According to r2SCAN meta-GGA, Hf11Sn2N10 (P-6m2) has a bulk modulus of 211 GPa.